Simulation summary

BaRh2Sb (R-3m), (10-10) surface, 5.2 Å film; r2SCAN+rVV10; electron work function 2.68 eV
Ti2MnTe6, nanosheet; HISS; electron work function 5.38 eV
Mg2Zn5O7 (C2/m, No. 12), point defect Al(Zn) (site 1 of 3), 1 in 15; DFT-r2SCAN; a-axis lattice constant 10.00 Å; b-axis lattice constant 3.018 Å; unit-cell parameter c 8.998 Å; average distance from the impurity site to the 6 nearest atoms 1.965 Å; lattice volume change on a per-atom basis 0.583 %
FeCo6Ni2 (Immm, No. 71), (010)-oriented surface, 11.0 Å film; DFT-PBEsol; density of states within about 0.2 eV of the Fermi energy 1.119 states/eV per atom; spin polarisation in the vicinity of the Fermi level -66.20 %; highest spin moment of any atom 2.491 μ_B
MoPd3 (R-3m, No. 166); PET-MAD-S 1.6 (machine-learned potential); volume per atom 15.1 Å^3/atom
Hf2N2Se (P-3m1, No. 164); DFT-PBEsol; volume per atom 14.7 Å^3/atom
CsCoC4O4 (I-4, No. 82); GW (G₀W₀@r2SCAN); computed width of the largest electronic gap close to E_F 6.405 eV; computed occupied-unoccupied gap 6.405 eV
Sc2Pd5Au5 (C2/m, No. 12), neutral point defect V(Pd) (next to 5 Au, 4 Pd and 3 Sc), 36-atom cell, from the pure elements; r2SCAN+SOC (remark: doubtful: it includes the strain energy of another functional's geometry); E_f 1.49 eV
Ti3TaC2N2 (R-3m); SevenNet-l3i5 (machine-learned potential); formation energy per atom -1.29 eV/atom
LaCuCoP2 (I-4m2, No. 119); DFT-r2SCAN (remark: doubtful: it relaxed to a cell whose proportions differ from the given one's by over 8%); min. optical phonon freq. at Γ (imag. as negative) 97.63 cm⁻¹
RbScTe2 (P6_3/mmc, No. 194), (11-20)-oriented surface, 8.5 Å film; DFT-HSE06; E_surf 0.32 J/m2
Rb2PdBr3I (Amm2, No. 38); DFT-HSE06; formation energy per atom -1.36 eV/atom
V3Cu (Cmmm), (010) surface, 5.8 Å film; DFT-PBEsol; density of states within about 0.2 eV of the Fermi energy 1.168 states/eV per atom
InGaAl4P6 (P1, No. 1); DFT-r2SCAN (remark: doubtful); CBM effective mass 0.34 m_0
Ta4WMo (P4/mmm, No. 123); DFT-PBEsol; min. optical phonon freq. at Γ (imag. as negative) 47.55 cm⁻¹
B2 RuAl, point defect Lu(Ru), 1 in 16; DFT-HSE06; substitution energy 0.73 eV